DFT results

We ran r2SCAN+rVV10 on r2SCAN geometries on Ta_i in amorphous SiO2 (q = +3, EF = Eg/2 above the VBM, average of the lowest-energy sites of all cells) (remark: not checked against measurements; a learned potential made the glass) and found that its solution energy relative to bulk Ta is 6.32 eV and its insertion energy relative to an isolated Ta atom is -1.99 eV. When a substitutional vanadium impurity at the Mo site in MoN (#62) (rich limits from the elemental reference phases or the onset of spontaneous vacancy formation, neglecting secondary compound phases) is calculated with PBEsol on r2SCAN geometries (remark: not checked against measurements; the perfect host can distort, which makes this less sure), the V impurity formation energy in the Mo-rich limit, referenced to bulk V is -1.25 eV and the V impurity formation energy in the N-rich limit, referenced to bulk V is -2.32 eV. When an added cobalt atom in amorphous SiOₓ at x = 1.5 (q = -1, EF = Eg/2 above the VBM, average of the lowest-energy sites of all cells) is calculated with r2SCAN+rVV10 on r2SCAN geometries (remark: not checked against measurements; the glass is a bond-switching model), the solution energy relative to bulk Co is 2.44 eV and the insertion energy relative to an isolated Co atom is -2.45 eV. We ran PBEsol on r2SCAN geometries on interstitial Be in IrSi (Pnma) (remark: not checked against measurements) and found that its solution energy of Be relative to bulk Be is -0.01 eV.